Calculated properties

Crystal; Case; Functional; Remark; Result
SiCl3I/HfSi(210) adsorption system (Si-terminated surface, crystal axes chosen so that b < c < a); -; rev-vdW-DF2; an adsorbate has partly split; "adsorption-induced change in zero-point energy -0.01 eV; net charge of the adsorbed species by Bader analysis -1.03 e; adsorbate-induced work function change, one adsorbate per 1.07 nm² 0.69 eV; maximum harmonic vibrational wavenumber of the adsorbate 486 cm-1"
Ni(EtCp)2 adsorbed on Ni/Si-terminated NiSi(111); -; rev-vdW-DF2; -; "adsorption-induced change in zero-point energy 0.04 eV; net charge of the adsorbed species by Bader analysis -0.92 e; adsorbate-induced work function change, one adsorbate per 1.54 nm² -0.60 eV; maximum harmonic vibrational wavenumber of the adsorbate 3152 cm-1"
Ru(MeCp)2 adsorbed on Ru(0001); -; rev-vdW-DF2; -; "adsorption-induced change in zero-point energy -0.08 eV; net charge of the adsorbed species by Bader analysis 0.03 e; adsorbate-induced work function change, one adsorbate per 1.59 nm² -1.28 eV; maximum harmonic vibrational wavenumber of the adsorbate 3149 cm-1"
SiH3Br_ads on molybdenum (111); -; rev-vdW-DF2; -; "adsorption-induced change in zero-point energy -0.07 eV; net charge of the adsorbed species by Bader analysis -0.80 e; adsorbate-induced work function change, one adsorbate per 1.2 nm² 0.28 eV; maximum harmonic vibrational wavenumber of the adsorbate 2111 cm-1"
cod adsorbed on Si-terminated IrSi(011) (axes b < a < c); cod: 1,5-cyclooctadiene; rev-vdW-DF2; -; "adsorption-induced change in zero-point energy 0.03 eV; net charge of the adsorbed species by Bader analysis -1.29 e; adsorbate-induced work function change, one adsorbate per 1.57 nm² -0.48 eV; maximum harmonic vibrational wavenumber of the adsorbate 2969 cm-1"
SiI2 on (131)-oriented C54 TiSi2 with a mixed Si/Ti terminating layer (crystal axes chosen so that a < b < c); -; rev-vdW-DF2; some starts fell apart, so it may be short-lived; "adsorption-induced change in zero-point energy 0.03 eV; net charge of the adsorbed species by Bader analysis -0.45 e; adsorbate-induced work function change, one adsorbate per 1.11 nm² 0.50 eV; maximum harmonic vibrational wavenumber of the adsorbate 333 cm-1"
AlH(CH3)Cl adsorbed on Al/Rh-terminated RhAl(110); -; rev-vdW-DF2; -; "adsorption-induced change in zero-point energy 0.02 eV; net charge of the adsorbed species by Bader analysis 0.24 e; adsorbate-induced work function change, one adsorbate per 1.01 nm² 0.02 eV; maximum harmonic vibrational wavenumber of the adsorbate 3012 cm-1"
SiHI3 adsorbed on Si-terminated tetragonal MoSi2(112); -; rev-vdW-DF2; "a pose with a barely broken bond is lower; some starts fell apart, so it may be short-lived"; "adsorption-induced change in zero-point energy 0.01 eV; net charge of the adsorbed species by Bader analysis 0.02 e; adsorbate-induced work function change, one adsorbate per 1.24 nm² -0.40 eV; maximum harmonic vibrational wavenumber of the adsorbate 2165 cm-1"
cyclo[CH(CH2CH3)CH2CH2CH2CH2] adsorbed on Co(0001); -; rev-vdW-DF2; -; "adsorption-induced change in zero-point energy -0.06 eV; net charge of the adsorbed species by Bader analysis -0.06 e; adsorbate-induced work function change, one adsorbate per 0.85 nm² -0.73 eV; maximum harmonic vibrational wavenumber of the adsorbate 3007 cm-1"
surface-bound SiBr2Cl2 on silicon-terminated NbSi2(10-12); -; rev-vdW-DF2; -; "adsorption-induced change in zero-point energy 0.02 eV; net charge of the adsorbed species by Bader analysis -0.04 e; adsorbate-induced work function change, one adsorbate per 1.53 nm² -0.09 eV; maximum harmonic vibrational wavenumber of the adsorbate 579 cm-1"
CH3CH2NHCH3_ads on rhodium (111); -; rev-vdW-DF2; -; "adsorption-induced change in zero-point energy 0.04 eV; net charge of the adsorbed species by Bader analysis 0.17 e; adsorbate-induced work function change, one adsorbate per 1.01 nm² -1.21 eV; maximum harmonic vibrational wavenumber of the adsorbate 3269 cm-1"
surface-bound SiH4 on silicon-terminated Mo3Si(110); -; rev-vdW-DF2; -; "adsorption-induced change in zero-point energy 0.05 eV; net charge of the adsorbed species by Bader analysis -0.34 e; adsorbate-induced work function change, one adsorbate per 1.35 nm² -0.01 eV; maximum harmonic vibrational wavenumber of the adsorbate 2085 cm-1"
RuCp2 adsorbed on Al-terminated RuAl(100); -; rev-vdW-DF2; -; "adsorption-induced change in zero-point energy 0.01 eV; net charge of the adsorbed species by Bader analysis -0.08 e; adsorbate-induced work function change, one adsorbate per 1.61 nm² -0.31 eV; maximum harmonic vibrational wavenumber of the adsorbate 3156 cm-1"
AlBr3_ads on tungsten (110); -; rev-vdW-DF2; "a pose with a barely broken bond is lower; some starts fell apart, so it may be short-lived"; "adsorption-induced change in zero-point energy 0.01 eV; net charge of the adsorbed species by Bader analysis -0.32 e; adsorbate-induced work function change, one adsorbate per 1.14 nm² -0.25 eV; maximum harmonic vibrational wavenumber of the adsorbate 373 cm-1"
SiF2 adsorbed on Si-terminated TaSi2(10-12); -; rev-vdW-DF2; -; "adsorption-induced change in zero-point energy 0.05 eV; net charge of the adsorbed species by Bader analysis -0.17 e; adsorbate-induced work function change, one adsorbate per 1.53 nm² 0.14 eV; maximum harmonic vibrational wavenumber of the adsorbate 855 cm-1"
N2* on Al-terminated θ-CuAl2(001); -; rev-vdW-DF2; the surface itself rearranges; "adsorption-induced change in zero-point energy 0.04 eV; net charge of the adsorbed species by Bader analysis -2.58 e; adsorbate-induced work function change, one adsorbate per 1.46 nm² 0.12 eV; maximum harmonic vibrational wavenumber of the adsorbate 899 cm-1"